Q: What does r²SCAN give for La2 N1 O3 Pt2 in Fmmm?
A: The formation enthalpy is -1.7 eV atom⁻¹.